{"compound": "InGaZnO4 quenched into the amorphous state at 3 K ps⁻¹", "system": "O atom (bonded to 3 Ga; 3.96 Å from the defect) at interstitial H (charge -1; as a hydroxyl; nearest metals Ga at 2.6 Å, Ga at 2.6 Å, Zn at 3.1 Å, Zn at 3.1 Å and Zn at 3.2 Å)", "method": "DFT (r2SCAN)", "remark": "not checked against measurements; a learned potential made the glass; metals trap two of the electrons, and in HSE06 such forms are almost never as stable as charge +1; includes a lasting rearrangement of the glass; without the cell's charged background, about 0.2 eV higher per unit of positive charge; with the core hole its sign may differ", "initial-state O 1s binding-energy shift (relative to its element's mean in the defect-free film) [eV]": 0.61, "initial-state O 1s binding-energy shift (relative to the same atom without the defect) [eV]": -0.20}